{"compound": "NaCl-type barium telluride", "system": "hole carriers", "method": "HSE06+SOC", "S (600 K, doping 1e+18 cm⁻³) [μV K⁻¹]": 574, "S (600 K, doping 1e+19 cm⁻³) [μV K⁻¹]": 377, "S (600 K, doping 1e+20 cm⁻³) [μV K⁻¹]": 193, "S (600 K, doping 1e+21 cm⁻³) [μV K⁻¹]": 83}
{"compound": "GaSnF5", "space_group": "C2/c", "system": "electron transport", "method": "HSE06+SOC", "S (600 K, doping 1e+18 cm⁻³) [μV K⁻¹]": -613, "S (600 K, doping 1e+19 cm⁻³) [μV K⁻¹]": -416, "S (600 K, doping 1e+20 cm⁻³) [μV K⁻¹]": -227, "S (600 K, doping 1e+21 cm⁻³) [μV K⁻¹]": -97}
{"compound": "SbSBr", "space_group": "Pnma", "system": "holes", "method": "HSE06+SOC", "S (600 K, doping 1e+18 cm⁻³) [μV K⁻¹]": 687, "S (600 K, doping 1e+19 cm⁻³) [μV K⁻¹]": 490, "S (600 K, doping 1e+20 cm⁻³) [μV K⁻¹]": 300, "S (600 K, doping 1e+21 cm⁻³) [μV K⁻¹]": 148}
{"compound": "AgCuO2", "space_group": "C2/m", "system": "hole carriers", "method": "r2SCAN+SOC", "remark": "The undoped crystal's own electrons and holes change the coefficient by 10 μV/K or more up to 10²⁰ per cm³ at 300 K, up to 10²¹ at 600 K and up to 10²¹ at 900 K, and the second set's often at heavier doping and lower temperature too. Those values, of which some even have their sign reversed, hang on the overlap, and on giving electrons and holes the same relaxation time. r2SCAN can close a real gap. HSE06 gives these bands a gap of 0.83 eV", "S (600 K, doping 1e+18 cm⁻³) [μV K⁻¹]": -20, "S (600 K, doping 1e+19 cm⁻³) [μV K⁻¹]": -19, "S (600 K, doping 1e+20 cm⁻³) [μV K⁻¹]": -5, "S (600 K, doping 1e+21 cm⁻³) [μV K⁻¹]": 82}
{"compound": "SrGaAs", "space_group": "Pnma", "system": "hole carriers", "method": "HSE06+SOC", "S (600 K, doping 1e+18 cm⁻³) [μV K⁻¹]": 23, "S (600 K, doping 1e+19 cm⁻³) [μV K⁻¹]": 30, "S (600 K, doping 1e+20 cm⁻³) [μV K⁻¹]": 71, "S (600 K, doping 1e+21 cm⁻³) [μV K⁻¹]": 24}
{"compound": "ZnIn2Te4", "space_group": "P-42m", "system": "holes", "method": "HSE06+SOC", "S (600 K, doping 1e+18 cm⁻³) [μV K⁻¹]": 532, "S (600 K, doping 1e+19 cm⁻³) [μV K⁻¹]": 342, "S (600 K, doping 1e+20 cm⁻³) [μV K⁻¹]": 188, "S (600 K, doping 1e+21 cm⁻³) [μV K⁻¹]": 78}
{"compound": "ZnS (zinc(II) sulfide)", "space_group": "P3m1", "system": "hole carriers", "method": "r2SCAN+SOC", "S (600 K, doping 1e+18 cm⁻³) [μV K⁻¹]": 663, "S (600 K, doping 1e+19 cm⁻³) [μV K⁻¹]": 466, "S (600 K, doping 1e+20 cm⁻³) [μV K⁻¹]": 274, "S (600 K, doping 1e+21 cm⁻³) [μV K⁻¹]": 114}
{"compound": "Y2Te4O11", "space_group": "C2/c", "system": "electrons", "method": "r2SCAN+SOC", "S (600 K, doping 1e+18 cm⁻³) [μV K⁻¹]": -750, "S (600 K, doping 1e+19 cm⁻³) [μV K⁻¹]": -551, "S (600 K, doping 1e+20 cm⁻³) [μV K⁻¹]": -354, "S (600 K, doping 1e+21 cm⁻³) [μV K⁻¹]": -160}